DFT results

one Ge-for-Si substitution 2.5 Å deep in tetragonal MoSi2(112) with Si termination
functional: rev-vdW-DF2
Ge height above the topmost atoms of the clean surface: -2.45 Å
deviation of the germanium atom from the regular lattice position: 0.03 Å
minimum Ge–Si interatomic distance: 2.54 Å
minimum Ge–Mo interatomic distance: 2.60 Å
Bader effective charge of Ge: -0.16 e
greatest distance moved by a host atom: 0.08 Å

single substitutional Ge impurity in the surface plane of Cu(110)
functional: rev-vdW-DF2
Ge height above the topmost atoms of the clean surface: 0.19 Å
deviation of the germanium atom from the regular lattice position: 0.19 Å
minimum Ge–Cu interatomic distance: 2.55 Å
Bader effective charge of Ge: 0.03 e
greatest distance moved by a host atom: 0.04 Å

Ge in place of one Si atom 1.5 Å below the Si-terminated CoSi2(111) surface
functional: rev-vdW-DF2
Ge height above the topmost atoms of the clean surface: -1.45 Å
deviation of the germanium atom from the regular lattice position: 0.01 Å
minimum Ge–Co interatomic distance: 2.35 Å
minimum Ge–Si interatomic distance: 2.68 Å
Bader effective charge of Ge: 0.21 e
greatest distance moved by a host atom: 0.06 Å

Ge in place of one Ta atom 2.2 Å below the Ta(110) surface
functional: rev-vdW-DF2
Ge height above the topmost atoms of the clean surface: -2.46 Å
deviation of the germanium atom from the regular lattice position: 0.21 Å
minimum Ge–Ta interatomic distance: 2.76 Å
Bader effective charge of Ge: -0.87 e
greatest distance moved by a host atom: 0.13 Å

Ge_Al defect 2.2 Å beneath the Al/Ir-terminated (110) surface of IrAl
functional: rev-vdW-DF2
Ge height above the topmost atoms of the clean surface: -2.20 Å
deviation of the germanium atom from the regular lattice position: 0.04 Å
minimum Ge–Ir interatomic distance: 2.47 Å
Bader effective charge of Ge: 0.67 e
greatest distance moved by a host atom: 0.10 Å

substitutional Ge on one Si site 5.3 Å below the Si-terminated ZrSi2(021) surface, axes c < a < b
functional: rev-vdW-DF2
Ge height above the topmost atoms of the clean surface: -5.27 Å
deviation of the germanium atom from the regular lattice position: 0.01 Å
minimum Ge–Si interatomic distance: 2.64 Å
minimum Ge–Zr interatomic distance: 2.81 Å
Bader effective charge of Ge: -0.57 e
greatest distance moved by a host atom: 0.06 Å

substitutional Ge on one Si site 1.5 Å below the Si-terminated IrSi(011) surface, lattice parameters b < a < c
functional: rev-vdW-DF2
Ge height above the topmost atoms of the clean surface: -1.56 Å
deviation of the germanium atom from the regular lattice position: 0.12 Å
minimum Ge–Ir interatomic distance: 2.49 Å
minimum Ge–Si interatomic distance: 2.63 Å
Bader effective charge of Ge: 0.52 e
greatest distance moved by a host atom: 0.19 Å

Ge in place of one Al atom in the top plane of the Al-terminated Al3Ti(110) surface
functional: rev-vdW-DF2
Ge height above the topmost atoms of the clean surface: -0.09 Å
deviation of the germanium atom from the regular lattice position: 0.09 Å
minimum Ge–Al interatomic distance: 2.59 Å
minimum Ge–Ti interatomic distance: 2.75 Å
Bader effective charge of Ge: -1.42 e
greatest distance moved by a host atom: 0.05 Å

one germanium atom incorporated substitutionally on the silicon sublattice of TiSi2 (C54 phase) 0.5 Å below the Si/Ti-terminated (131) surface, lattice constants ordered a < b < c
functional: rev-vdW-DF2
remark: run without spin, though it may be magnetic
Ge height above the topmost atoms of the clean surface: -0.43 Å
deviation of the germanium atom from the regular lattice position: 0.13 Å
minimum Ge–Si interatomic distance: 2.56 Å
minimum Ge–Ti interatomic distance: 2.59 Å
Bader effective charge of Ge: -0.50 e
greatest distance moved by a host atom: 0.11 Å

Ge_Ta in Al3Ta(110) (Al-terminated, site depth 1.3 Å), Ge displaced from the lattice site after relaxation
functional: rev-vdW-DF2
Ge height above the topmost atoms of the clean surface: 0.14 Å
deviation of the germanium atom from the regular lattice position: 1.40 Å
minimum Ge–Al interatomic distance: 2.68 Å
Bader effective charge of Ge: -1.04 e
greatest distance moved by a host atom: 0.21 Å

substitutional Ge on one Al site 5.8 Å below the Al-terminated RuAl(100) surface
functional: rev-vdW-DF2
Ge height above the topmost atoms of the clean surface: -5.79 Å
deviation of the germanium atom from the regular lattice position: 0.01 Å
minimum Ge–Ru interatomic distance: 2.56 Å
minimum Ge–Al interatomic distance: 2.99 Å
Bader effective charge of Ge: 0.28 e
greatest distance moved by a host atom: 0.04 Å

Ge in place of one Ni atom in the top plane of the ferromagnetic Ni(111) surface
functional: rev-vdW-DF2
Ge height above the topmost atoms of the clean surface: 0.15 Å
deviation of the germanium atom from the regular lattice position: 0.15 Å
minimum Ge–Ni interatomic distance: 2.48 Å
Bader effective charge of Ge: 0.14 e
change in the slab's magnetic moment: -2.0 μB
greatest distance moved by a host atom: 0.01 Å

Ge_Ni defect 1.7 Å beneath the Ni/Si-terminated (111) surface of NiSi, lattice parameters b < a < c
functional: rev-vdW-DF2
remark: metastable, as the impurity lies over 1 eV lower away from the site
Ge height above the topmost atoms of the clean surface: -1.26 Å
deviation of the germanium atom from the regular lattice position: 0.48 Å
minimum Ge–Si interatomic distance: 2.48 Å
minimum Ge–Ni interatomic distance: 2.53 Å
Bader effective charge of Ge: -0.13 e
greatest distance moved by a host atom: 0.58 Å

Ge_Ta in TaSi2(10-12) (Si-terminated, site depth 3.3 Å)
functional: rev-vdW-DF2
remark: metastable, as a structure with a displaced host atom lies lower
Ge height above the topmost atoms of the clean surface: -3.16 Å
deviation of the germanium atom from the regular lattice position: 0.66 Å
minimum Ge–Si interatomic distance: 2.50 Å
minimum Ge–Ta interatomic distance: 2.83 Å
Bader effective charge of Ge: -0.22 e
greatest distance moved by a host atom: 0.33 Å

Ge in place of one Pd atom 4.5 Å below the Pd(111) surface
functional: rev-vdW-DF2
Ge height above the topmost atoms of the clean surface: -4.50 Å
deviation of the germanium atom from the regular lattice position: 0.01 Å
minimum Ge–Pd interatomic distance: 2.71 Å
Bader effective charge of Ge: 0.57 e
greatest distance moved by a host atom: 0.04 Å

Ge_Nb in NbSi2(10-12) (Si-terminated, site depth 4.1 Å)
functional: rev-vdW-DF2
Ge height above the topmost atoms of the clean surface: -3.84 Å
deviation of the germanium atom from the regular lattice position: 0.65 Å
minimum Ge–Si interatomic distance: 2.53 Å
minimum Ge–Nb interatomic distance: 2.76 Å
Bader effective charge of Ge: -0.15 e
greatest distance moved by a host atom: 0.39 Å

Ge substituting for one Ru atom at a depth of 0.7 Å in Ru(10-10), Ge displaced from the lattice site after relaxation
functional: rev-vdW-DF2
Ge height above the topmost atoms of the clean surface: 0.15 Å
deviation of the germanium atom from the regular lattice position: 0.84 Å
minimum Ge–Ru interatomic distance: 2.56 Å
Bader effective charge of Ge: 0.15 e
greatest distance moved by a host atom: 0.03 Å

Ge substituting for one W atom at a depth of 4.6 Å in W(100)
functional: rev-vdW-DF2
Ge height above the topmost atoms of the clean surface: -4.65 Å
deviation of the germanium atom from the regular lattice position: 0.01 Å
minimum Ge–W interatomic distance: 2.74 Å
Bader effective charge of Ge: -0.34 e
greatest distance moved by a host atom: 0.04 Å

single Ge impurity on a lattice site in the uppermost plane of the stepped (211) surface of Ir
functional: rev-vdW-DF2
Ge height above the topmost atoms of the clean surface: 0.10 Å
deviation of the germanium atom from the regular lattice position: 0.12 Å
minimum Ge–Ir interatomic distance: 2.71 Å
Bader effective charge of Ge: 0.41 e
greatest distance moved by a host atom: 0.05 Å

Ge_Al in Al3Sc(111) (top surface layer, Al/Sc-terminated)
functional: rev-vdW-DF2
Ge height above the topmost atoms of the clean surface: -0.02 Å
deviation of the germanium atom from the regular lattice position: 0.02 Å
minimum Ge–Sc interatomic distance: 2.84 Å
minimum Ge–Al interatomic distance: 2.90 Å
Bader effective charge of Ge: -1.04 e
greatest distance moved by a host atom: 0.07 Å

δ-Ni2Si(100) slab with one atom of its terminating Ni plane replaced by Ge, lattice parameters b < a < c
functional: rev-vdW-DF2
Ge height above the topmost atoms of the clean surface: 0.43 Å
deviation of the germanium atom from the regular lattice position: 0.44 Å
minimum Ge–Si interatomic distance: 2.59 Å
minimum Ge–Ni interatomic distance: 2.66 Å
Bader effective charge of Ge: 0.15 e
greatest distance moved by a host atom: 0.34 Å

substitutional Ge on one Al site 4.7 Å below the Al-terminated θ-CuAl2(001) surface
functional: rev-vdW-DF2
remark: not fully relaxed; run without spin, though it may be magnetic
Ge height above the topmost atoms of the clean surface: -4.71 Å
deviation of the germanium atom from the regular lattice position: 0.07 Å
minimum Ge–Cu interatomic distance: 2.59 Å
minimum Ge–Al interatomic distance: 2.63 Å
Bader effective charge of Ge: -0.56 e
greatest distance moved by a host atom: 0.07 Å